Formula, Space group, System, Functional, Remark, Calculated smallest direct gap [eV]
ordered In₀.₅Ga₀.₅Te, "I222, #23", -, GGA-PBEsol, doubtful: the gap is so narrow that the bands may be crossed or inverted, 0.065
ordered Si₀.₆₂₅Ge₀.₃₇₅, "P-43m, #215", +2.4% biaxial strain in the (111) plane, GLLB-SC, -, 0.707